{"formula": "trigonal Nb3S4", "sg": "P-3m1", "case": "Mo substitutional on Nb (site 1 of 2), 1/12 substitution", "xc": "BEEF-vdW", "density of states within about 0.4 eV of the Fermi level [states/eV per atom]": 0.349}
{"formula": "PbRuTeO6", "sg": "P312", "case": "(11-20) surface, 10.5 Å film", "xc": "HLE16", "largest spin moment on one atom [μB]": 1.695}
{"formula": "tetragonal Ba4P2S", "sg": "I41/amd", "case": "neutral vacant Ba site, 28-atom supercell, elemental reference states", "xc": "r2SCAN+D3(BJ)", "formation energy [eV]": 4.78}
{"formula": "(10-10)-oriented hexagonal Hf2Mn3Ga surface", "sg": "P63/mmc", "case": "t_film = 12.7 Å", "xc": "r2SCAN+rVV10", "density of states within about 0.2 eV of the Fermi level [states/eV per atom]": 0.798, "spin polarisation near the Fermi level [%]": -32.53, "largest spin moment on one atom [μB]": 4.019}
{"formula": "orthorhombic Y2ScIrGa3Ge2", "sg": "Amm2", "xc": "PET-MAD-S 1.6 (machine-learned potential)", "volume [Å³/atom]": 18.8}
{"formula": "Ni3GeSi", "sg": "P-6m2", "case": "(11-20) surface, 11.4 Å film", "xc": "vdW-DF", "work function [eV]": 4.65}
{"formula": "HfZr2S6", "case": "Sb substituting for Hf in a sheet, 1 in 4", "xc": "r²SCAN", "lattice constant a [Å]": 6.384, "height between the outermost atoms [Å]": 2.881, "mean distance from the doped site to its 6 nearest neighbours [Å]": 2.589, "change in area per atom [%]": 0.685}
{"formula": "trigonal CdTiTeO6", "sg": "P312", "xc": "GGA-PBEsol", "bulk modulus [GPa]": 123}
{"formula": "(101)-oriented tetragonal Sc3CuAl2 surface", "sg": "P4/mmm", "case": "t_film = 15.3 Å", "xc": "vdW-DF3-opt2", "work function [eV]": 3.89}
{"formula": "(110)-oriented tetragonal Ir2Co3 surface", "sg": "I4/mmm", "case": "t_film = 3.7 Å", "xc": "PBEsol+DMFT", "calculated band gap [eV]": 0.00}
{"formula": "trigonal Zr5Te6", "sg": "P-3m1", "xc": "r²SCAN", "density of states within about 0.4 eV of the Fermi level [states/eV per atom]": 0.557}
{"formula": "LaCoNiP2", "sg": "I-4m2", "case": "(100) surface, 7.6 Å film", "xc": "r2SCAN+rVV10", "density of states within about 0.2 eV of the Fermi level [states/eV per atom]": 0.537, "spin polarisation near the Fermi level [%]": 16.13, "largest spin moment on one atom [μB]": 1.022}
{"formula": "monoclinic BeHg3Zn2Te6", "sg": "Cm", "case": "neutral vacant Zn site (site 1 of 2), 36-atom supercell, elemental reference states", "xc": "r2SCAN-L", "remark": "doubtful: it includes the strain energy of another functional's geometry", "formation energy [eV]": 1.87}
{"formula": "CsCuBr3", "sg": "I4/mmm", "xc": "HSE", "calculated smallest direct gap [eV]": 0.516}
{"formula": "monoclinic MnBiSe2I", "sg": "C2/m", "case": "Si substitutional on Bi, 25% Si-doped", "xc": "r2SCAN0", "remark": "not the ground state", "calculated widest gap near the Fermi level [eV]": 2.517, "calculated gap between filled and empty levels [eV]": 2.517, "net spin moment of the cell [μB]": 19, "largest spin moment on one atom [μB]": 4.573}
{"formula": "rhombohedral Sc2SnN", "sg": "R-3m", "xc": "GGA-PBEsol", "formation energy [eV/atom]": -1.41}
{"formula": "HgZn2Se2Te", "sg": "P3m1", "case": "Fe substituting for Zn (next to 4 Se), 1 in 8", "xc": "SOGGA", "remark": "doubtful: the moment doesn't fit the electron count, so bands are partly filled on this k-mesh", "net spin moment of the cell [μB]": 4.111, "largest spin moment on one atom [μB]": 3.242}
{"formula": "KOsOBr4", "sg": "C2/m", "case": "sheet, 1 layer", "xc": "HSE06+D3(BJ)", "remark": "doubtful", "net magnetic moment [μB/atom]": 0.07}
{"formula": "(10-11)-oriented trigonal Pu2O2S surface", "sg": "P-3m1", "case": "t_film = 8.8 Å", "xc": "r²SCAN", "remark": "doubtful: the cell isn't fully relaxed", "net magnetic moment [μB/atom]": 2.00}
{"formula": "tetragonal Ni5GeSi", "sg": "P4/mmm", "case": "Bi substitutional on Ge, 1/4 substitution", "xc": "r²SCAN", "lattice constant a [Å]": 3.659, "lattice constant c [Å]": 6.187, "mean distance from the doped site to its 12 nearest neighbours [Å]": 2.638, "change in volume per atom [%]": 3.117}
{"formula": "Sn2PtS4Se2", "sg": "Cm", "case": "sheet, 2 layers", "xc": "HSE06+D3", "remark": "doubtful", "ionization energy [eV]": 6.57}
{"formula": "orthorhombic Fe3Co2PtNi6", "sg": "Pmm2", "case": "neutral Fe-on-Pt antisite, 48-atom supercell, elemental reference states", "xc": "r2SCAN+rVV10", "remark": "doubtful: it includes the strain energy of another functional's geometry", "formation energy [eV]": 0.72}
{"formula": "triclinic ReWCr10", "sg": "P-1", "xc": "rev-vdW-DF2", "density of states within about 0.4 eV of the Fermi level [states/eV per atom]": 0.905}
{"formula": "D019 Ti3Sn", "case": "Ga substitutional on Sn, 1/6 substitution", "xc": "AM05", "density of states within about 0.4 eV of the Fermi level [states/eV per atom]": 1.188}